Simulation summary

## AlHg2KS4 (I222), neutral point defect K_{i}, 32-atom host supercell, chemical potentials taken from the elemental phases
r2SCAN+rVV10 results
formation energy: -0.6 eV